DFT results

crystal; symmetry; case; functional; result
AlBN2; P3m1; neutral N vacancy (next to 1 B), 36-atom cell; r2SCAN meta-GGA; largest displacement of a host atom 0.164 Å
Co4ZnAl5; P4/mmm; -; GGA-PBEsol; minimum optical phonon frequency ω_min at the Γ point (imaginary modes negative) 84.28 1/cm